First-principles data

Compound & Symmetry & Functional & Remark & Calculated band gap [eV] & lab value \\
\hline
BaPaMoO₆ & #163 & HSE06 & - & 1.63 & - \\
LaNiIO6 & P312 & HSE06 & - & 3.94 & - \\
Ti4Ni3Zn2 & C2/m & r2SCAN & - & 0.00 & - \\
CrV₃S₆ & #182 & r2SCAN & - & 0.00 & - \\
SnGeF6 & C2/c & HSE06 & - & 5.86 & - \\
InMo₄Se₈ & #216 & HSE06 & - & 0.96 & - \\
Pd₁₂InGa₃ & #123 & r2SCAN & - & 0.00 & - \\
Ba₂Cu₂CoO₂S₂ & #139 & HSE06 & - & 2.36 & - \\
CeAgCl₅ & #15 & HSE06 & - & 2.11 & - \\
AcAsSe & #129 & r2SCAN+rVV10 & - & 0.00 & - \\
Li₃Ce₃PuS₈ & #166 & HSE06 & - & 1.47 & - \\
Fr₂AgCmF₆ & #225 & HSE06 & - & 4.36 & - \\
Ba₂Sc₂Ge₂O & #139 & HSE06 & - & 0.00 & - \\
Ca₆RhAg₅ & #65 & r2SCAN & - & 0.00 & - \\
SnGeS₂ & #25 & HSE06 & - & 0.00 & - \\
CaAsSe₃ & #14 & HSE06 & - & 2.29 & - \\
La₃BiO₂ & #139 & HSE06 & - & 0.00 & - \\
NaTlF₄ & #123 & HSE06 & - & 3.95 & - \\
AgFe2Cl6 & C2 & HSE06 & - & 1.66 & - \\
Rb₂CrCl₃F & #71 & r2SCAN+U+rVV10 & - & 1.15 & - \\
KHg(OCN)3 & Pnma & HSE06 & - & 4.77 & - \\
LaAu₂Al₃ & #191 & r2SCAN & - & 0.00 & - \\
Sm3Re2O9 & P-1 & HSE06 & 4f levels left out & 1.07 & - \\
MgCdSe₂ & #115 & GW (G₀W₀@r2SCAN) & - & 3.08 & - \\
AgIr(SO₄)₂ & #12 & HSE06 & - & 3.63 & - \\
MoBr2Cl & Pmmn & HSE06 & - & 3.16 & - \\
La₄FeRu₃As₄O₄ & #115 & HSE06 & - & 0.00 & - \\
cubic KTaO₃ & - & r2SCAN & - & 2.63 & band gap = 3.5 eV (perovskite) \\
ErAgP2Se6 & P-31c & HSE06 & 4f levels left out & 2.47 & - \\
K₃MnBr₅ & #140 & r2SCAN+U+rVV10 & - & 4.12 & - \\
LaPdAs & #187 & HSE06 & - & 0.00 & - \\
Sr₂HoBiO₆ & #14 & r2SCAN & 4f levels left out & 2.77 & - \\